Simulation summary

Crystal & System & Method & Remark & Initial-state O 1s binding energy relative to the average for oxygen in the defect-free film [eV] & O 1s binding energy shift in the initial-state approximation, relative to the same atom without the defect [eV] \\
\hline
amorphous InGaZnO4 & O atom (bonded to 2 In, 1 Ga and 1 Zn; 3.39 Å from the defect) (the higher in shift of 2 such) at an O vacancy (charge 0; the missing O was bonded to 1 In, 1 Ga and 2 Zn; nearest metals In at 1.7 Å, Zn at 1.9 Å, Zn at 2.1 Å, Ga at 2.6 Å and In at 3.3 Å) & DFT (r2SCAN) & not checked against measurements; a learned potential made the glass; with the core hole its sign may differ & 0.20 & 0.04 \\